Simulation summary

Task: estimate the PBEsol+DMFT result for hexagonal close-packed Ni (+1.5% uniaxial strain along [0001]).
Answer: largest persistent d-electron local moment in the paramagnet 0.328 Bohr magnetons, largest unscreened (instantaneous) d-shell local moment 1.041 Bohr magnetons and mass enhancement m*/m 2.281

Task: estimate the r2SCAN+D3(BJ) result for ScSe3 [Cmcm, orthorhombic].
Answer: longest Sc bond length in the first coordination shell 2.953 Å

Q: What does v2-sregTM give for VMn2Al5 [I4/mmm, tetragonal]?
A: The magnetic moment per atom is 0.51 Bohr magnetons per atom.

Task: estimate the GW (G0W0 from HSE06) result for Cl [Cmce] (+2.25% uniaxial strain along [100]) (remark: doubtful: the step to a band edge, which was taken from another method's bands, may not hold here).
Answer: computed smallest direct gap 6.892 eV

Task: estimate the PBEsol+DMFT result for Au2PdAg [Fm-3m, cubic].
Answer: largest persistent d-electron local moment in the paramagnet 0.008 Bohr magnetons, largest unscreened (instantaneous) d-shell local moment 0.622 Bohr magnetons and mass enhancement m*/m 1.014

Q: What does PBEsol+SOC give for V2CoNi2Si4 [P3m1, trigonal]?
A: The magnetic moment per atom is 0.15 Bohr magnetons per atom.

Task: estimate the r²SCAN result for HfNiGa [P-62m, hexagonal] (-3% biaxial strain in the (0001) plane).
Answer: lattice parameter a 6.611 Å, c-axis lattice parameter 3.560 Å, ρ 11.35 g/cm³, average nearest-neighbor distance ⟨dNN⟩ 2.537 Å, d_min(Ni–first shell) 2.447 Å and longest Ni bond length in the first coordination shell 2.713 Å

Q: What does PET-OMat-S (machine-learned potential) give for AuNi2InSb [P3m1, trigonal]?
A: The average volume per atom is 17.5 A^3/atom.

Q: What does HSE06 give for SiC [P-4m2, tetragonal]?
A: The near-Fermi-level density of states (DOS, window half-width ≈ 0.2 eV) is 0.183 states/eV per atom.

Q: What does AK13 give for Ag15P4S16Cl3 [I-43d] (+3% biaxial strain in the (110) plane)?
A: The computed energy gap is 2.53 eV.

Q: What does HSE06 give for MgCdSn2O6 [R3]?
A: The lattice parameter a is 5.380 Å, the c-axis lattice parameter is 14.47 Å, the ρ is 6.455 g/cm³ and the average nearest-neighbor distance ⟨dNN⟩ is 2.062 Å.

Q: What does GGA-PBEsol give for Zr3GeAs [Cmcm, orthorhombic]?
A: The ΔEf is -0.83 eV atom⁻¹.

Q: What does GGA-PBEsol give for Nb3Co3Pt2 [Pmm2, orthorhombic] (on the lattice of Mo3Co3Pt2)?
A: The near-Fermi-level density of states (DOS, window half-width ≈ 0.2 eV) is 0.952 states/eV per atom, the DOS spin polarization near EF is -22.31 % and the maximum local spin moment is 1.372 Bohr magnetons.

Task: estimate the r²SCAN result for Rb2Si3Te5 [C2/m, monoclinic].
Answer: ΔEf -0.34 eV atom⁻¹

Q: What does r²SCAN give for Cu6AlGe [P4/mmm, tetragonal] (on the lattice of Cu6InGe)?
A: The average nearest-neighbor distance ⟨dNN⟩ is 2.639 Å and the ⟨d⟩ from the Al site to its 12 NNs is 2.640 Å.

Q: What does HSE06 give for YIrP [P-6m2, hexagonal]?
A: The ΔEf is -1.34 eV atom⁻¹.

Task: estimate the LAK result for Al8SiCN4S2 [Amm2].
Answer: near-Fermi-level density of states (DOS, window half-width ≈ 0.4 eV) 0.084 states/eV per atom

Task: estimate the r²SCAN result for Ba2Au4Zn3Ga [P-4m2, tetragonal] (+1.5% biaxial strain in the (001) plane).
Answer: near-Fermi-level density of states (DOS, window half-width ≈ 0.2 eV) 0.381 states/eV per atom and direction-averaged in-plane stress σip (positive for tension) 0.942 GPa

Task: estimate the r²SCAN result for CdCr2VO6 [R3] (R3 order with 38% unlike pairs).
Answer: average volume per atom 10.4 A^3/atom

Task: estimate the HSE06 result for RuTe5 [Cmmm, orthorhombic].
Answer: computed energy gap 0.00 eV

Q: What does r²SCAN give for CsHgNO3Cl2 [P63/mmc, hexagonal] (+1% biaxial strain in the (10-10) plane)?
A: The c-axis lattice parameter is 11.53 Å, the ρ is 4.391 g/cm³, the average nearest-neighbor distance ⟨dNN⟩ is 1.933 Å, the d_min(Cl–first shell) is 2.315 Å, the longest Cl bond length in the first coordination shell is 2.315 Å and the (10-10) out-of-plane strain is -0.744 %.

Task: estimate the HSE06 result for BaLuP2O8 [P-3m1].
Answer: computed energy gap 0.00 eV

Task: estimate the LDA result for Mg2PtAl [P63/mmc] (remark: doubtful: it includes the strain energy of another functional's geometry).
Answer: ΔEf -0.71 eV atom⁻¹

Q: What does HSE06 give for W3MnSe8 [R-3m]?
A: The magnetic moment per atom is 0.09 Bohr magnetons per atom.

Q: What does GGA-PBEsol give for VFe2 [Fd-3m, cubic] (remark: doubtful)?
A: The C44 is 137.9 GPa, the maximum local spin moment is 0.916 Bohr magnetons, the ν (Hill average) is 0.267, the polycrystalline longitudinal sound velocity is 6.954 km/s, the transverse wave speed cT in a polycrystalline solid is 3.921 km/s and the Debye temperature (elastic) is 580.1 K.

Task: estimate the r²SCAN result for Ti2Fe2Ir2SnAl [P-4m2, tetragonal] (-1% uniaxial strain along [110]).
Answer: average volume per atom 14.1 A^3/atom

Q: What does PBEsol+U give for Cs3MnO4 [I-42m, tetragonal] (on the lattice of Cs3ReO4) (remark: doubtful)?
A: The harmonic average of the effective mass of holes over crystal directions is 4.667 m₀.

Q: What does HSE06 give for La2STeH2 [P-3m1, trigonal] (+1% uniaxial strain along [1-100])?
A: The effective mass of electrons is 0.31 m₀.

Task: estimate the GGA-PBEsol result for Fe2PtAgNi4 [P4/mmm, tetragonal].
Answer: ΔEf 0.03 eV atom⁻¹

Q: What does PET-OMat-S (machine-learned potential) give for HfTaF6 [Fm-3m, cubic] (remark: doubtful: the cell is unstable against strain in DFT)?
A: The C11 is 211.6 GPa, the C12 is 20.12 GPa and the C44 is -10.19 GPa.

Task: estimate the PBEsol+DMFT result for Ni9PdSn2 [P4/mmm, tetragonal].
Answer: largest persistent d-electron local moment in the paramagnet 0.363 Bohr magnetons, largest unscreened (instantaneous) d-shell local moment 1.032 Bohr magnetons and mass enhancement m*/m 1.903

Task: estimate the MGGAC result for Mg2Y3Al [P-3m1].
Answer: near-Fermi-level density of states (DOS, window half-width ≈ 0.2 eV) 0.701 states/eV per atom